Computed values

We ran GGA-PBEsol on the CoVB3 (131) surface in Cmcm, no. 63 (ISPIN = 1) and found that its work function φ is 4.98 eV.
When the (20-1) surface of Ta35MoN18 in Cm is calculated with r²SCAN, the E_surf is 2.74 J/m2.